Calculated properties

Formula & Symmetry & Case & Functional & QTAIM atomic charge q(W) [e] & W site moment, m(W) [μ_B] & Trace of the relaxation volume tensor [Å³] & Nearest W–N separation [Å] \\
\hline
TaN & P-6m2 & W incorporated on the Ta sublattice & r2SCAN & 1.29 & 0.0 & -1.6 & 2.21 \\